Crystal  Symmetry  Case  Functional  Remark  Surface energy [J/m²]
YZrCo₂(110) slab  P4/mmm  d_slab = 9.0 Å  r²SCAN-L  doubtful: it includes the strain energy of another functional's geometry  1.78
LaPtGe₃(100) slab  P2/m  d_slab = 8.5 Å  HSE06  doubtful: it includes the strain energy of another functional's geometry  1.11
K₂HfH₆(101̄0) slab  P6̄2m  d_slab = 5.4 Å  PBEsol  -  0.44
RbKCaH₄(100) slab  I4mm  d_slab = 11.0 Å  LDA  doubtful: it includes the strain energy of another functional's geometry  0.37
ScSeS(110) slab  C2/m  d_slab = 14.5 Å  PBEsol  -  0.71
PbBrI(110) slab  Pnma  d_slab = 10.0 Å  HSE06  doubtful: it includes the strain energy of another functional's geometry  0.15
Sc4Rh3Cu  P4/mmm  (110) surface, 6.7 Å film  HSE06  doubtful: it includes the strain energy of another functional's geometry  1.63
VRh2Ga  I4/mmm  (100) surface, 7.8 Å film  SOGGA  doubtful: it includes the strain energy of another functional's geometry  2.64
Nb₄W₅(100) slab  I4/mmm  d_slab = 4.8 Å  PET-OMat-S (machine-learned potential)  -  3.32
CaCu₉Cd₂(100) slab  P4/mbm  d_slab = 12.4 Å  PBEsol  -  1.49
Au3Sn2Ge2  C2/m  (110) surface, 11.3 Å film  AM05  doubtful: it includes the strain energy of another functional's geometry  0.59
RhZn2Ga  P63/mmc  (11-20) surface, 10.4 Å film  PBEsol  -  1.32
LaCu₂P₂(101) slab  I4/mmm  d_slab = 11.0 Å  PBEsol  -  1.15
Mg₂ZnO₃(010) slab  Ama2  d_slab = 7.9 Å  rigid-ion Morse (force field)  -  0.84
SrRh₂Sn₂(100) slab  P4/nmm  d_slab = 4.5 Å  PBEsol  -  1.00
AuIn8  I4/mmm  (101) surface, 8.2 Å film  r2SCAN  doubtful: this method may have relaxed the cell to another structure than the given one  0.33